compound & functional & remark & inverse interface capacitance with relaxed ions [m²/F] & added equivalent oxide thickness with relaxed ions [Å] \\
\hline
Fd-3m MgAl2O4(110) on Im-3m Nb(110) & r²SCAN+rVV10 & an idealized interface; this method failed its lab check & -2.6 & -0.9 \\